Computed values

formula & space group & case & method & remark & result \\
\hline
one W atom on free-standing graphene with a single C vacancy, at 4% biaxial tension & - & where it lands & r2SCAN+rVV10 & - & Bader charge on the W atom 1.37 e; m_Hirshfeld(W) 1.47 Bohr magnetons; net spin moment 2 Bohr magnetons; closest W–C distance 1.94 Å \\
Si vacancy near the SiO2/Si(001) interface (model 3) & - & 3.3 Å into the Si from interface 2, at a site bonded to 4 Si & HSE06 & one site in one model; a metastable level; a nearby site is lower; a lower state of another sort isn't counted; the defect moves or rebonds away from this site; includes a wider rearrangement of the stack; this method missed its lab check; includes rebonding & vertical trap level E_T − E_V(Si) for charge -1 → -2 1.51 eV; lattice relaxation energy following the vertical -1 → -2 transition 0.90 eV; vertical trap level E_T − E_V(Si) for charge -2 → -1 1.17 eV; ΔQ (-1/-2) 14.1 amu^½ Å \\
a-InGaZnO4 (cooling rate 270 K/ps) & - & Zn atom (bonded to 4 O; 2.81 Å from the defect) at an O vacancy holding one H (charge +1; as H on metal; the missing O was bonded to 2 In and 2 Zn; nearest metals In at 1.9 Å, In at 2.4 Å, Zn at 2.8 Å, Zn at 2.8 Å and Zn at 3.0 Å) & r²SCAN & such values missed their lab check; a learned potential made the glass & nuclear quadrupole coupling constant C_Q of ⁶⁷Zn 18.9 MHz; asymmetry η_Q of the quadrupole coupling tensor 0.44 \\
Mo3Pt2N & P4132 & r2SCAN structure & HSE06 + Boltzmann transport with a constant mean free path & the same calculation in r2SCAN missed its lab check & apparent carrier concentration from the magnitude of the mean Hall coefficient at 295 K 0.347 ×10²² cm⁻³; 295 K Hall mobility per nm of MFP 2.46 cm²/(V s) \\
free-standing (112) slab of tetragonal (P42/nmc) ZrO2 with 8 cation layers & - & indexed on a 3.6 × 3.6 × 5.2 Å cell, with 3 × (O replaced by NH) on each face per 37 Å² cell & one-shot HSE06 on r2SCAN+rVV10 orbitals and geometries & not checked against measurements & surface energy (mean of both faces, relative to the crystal and free NH3 and H2O at 0 K) 2.65 J/m2; E − E_ref (ref.: bulk monoclinic P21/c with isolated NH3 and H2O at 0 K) 859.9 meV per cation; bulk energy of the parent phase with respect to monoclinic P21/c bulk 96.6 meV per cation; ΔE per O → NH substitution vs. the bare slab (NH3 in, H2O out, negative if favorable) 0.800 eV \\
aqueous [B(HO2)(OH)3]⁻ ion & - & tetrahedral, singlet, ligand bound by 1 O, protonated at O; ligand, in any protonation state: peroxide & B3LYP-D4/C-PCM with no outer waters & - & harmonic wavenumber of the highest-frequency mode 3819 1/cm \\
MoHOF3 on the (110) surface of molybdenum & - & - & rev-vdW-DF2 & some starts fell apart, so it may be short-lived & adsorbate net charge from Bader charge analysis -1.87 e; ΔΦ (after minus before adsorption) at one adsorbate per 1.12 nm² 0.42 eV; largest harmonic frequency of the adsorbed species 1274 1/cm \\
amorphous oxide with a metal composition of In:Ga:Zn = 1:4:1 & - & O atom (bonded to 2 Ga and 1 Zn; 2.66 Å from the defect) at interstitial H (charge -1; as H on metal; nearest metals Ga at 1.5 Å, Zn at 1.7 Å, Ga at 2.9 Å, Ga at 3.3 Å and Ga at 3.4 Å) & LAK on r2SCAN geometries & such values missed their lab check; a learned potential made the glass; usually not the lowest form at this charge & ¹⁷O QCC (C_Q) 4.27 MHz \\
hydrogen-passivated (2×1) reconstruction of the silicon (001) surface, outside the reaction site & - & reaction AsH3(g) → AsH2* + H* (dissociative adsorption) at the two atoms of one dimer (bare Ge and bare Ge), 2.36 nm² cell & r2SCAN+rVV10 & - & TS distance between the As and Ge atoms that become bonded 2.48 Å; TS distance between the H and Ge atoms that become bonded 2.11 Å; TS bond length of the As–H bond that is cleaved 1.66 Å; lower bound on the imaginary frequency of the transition state 808 1/cm \\
adsorbate-free Ru(0001) & - & surface Ru atom (bonded to 9 Ru, and to 2 C of the adsorbate; 0.1 Å above the adsorbate-free surface's top heavy atom; one of 2 alike) beside reacted thiophene (rearranged), coverage 0.99 per nm² & PBEsol ΔSCF on r2SCAN+rVV10 geometries & its lab check passed, but had no case like this; other products may be lower & Ru 3d5/2 core-level binding energy relative to E_F (calibrated against one experimental peak) 279.71 eV; Ru 3d5/2 core-level shift with respect to the substrate line -0.29 eV \\
amorphous oxide with a metal composition of In:Ga:Zn = 1:1:2 & - & O atom (bonded to 1 Ga and 2 Zn; 2.86 Å from the defect) at an O vacancy holding one H (charge +1; as H on metal; the missing O was bonded to 1 In and 3 Zn; nearest metals Zn at 1.8 Å, In at 2.1 Å, Zn at 2.3 Å, Zn at 2.5 Å and Zn at 3.6 Å) & LAK on r2SCAN geometries & such values missed their lab check; a learned potential made the glass & ¹⁷O QCC (C_Q) 4.93 MHz \\
bare Co(0001) substrate & - & ordered monolayer of the amine C12H27N (R-NH2 → RNH2*, R = dodecyl), 3.81 molecules per nm², 1 per cell & r2SCAN+rVV10 on rev-vdW-DF2 geometries & not checked against measurements & ΔE_rxn per molecule (vs uncoated surface + gas, negative if favourable) -1.85 eV; work function Φ of the uncoated substrate 5.12 eV \\